{"formula": "PaCs2SI5", "sg": "I4mm", "xc": "r2SCAN+rVV10", "band centre from the valence band top (filled shells, S 3p) [eV]": -0.85, "electrons per atom (filled shells, I 5p)": 5.3, "band centre from the valence band top (filled shells, I 5p) [eV]": -1.52}
{"formula": "Sr2SiS8O28", "sg": "P21/c", "xc": "r²SCAN", "volume [Å³/atom]": 14.3}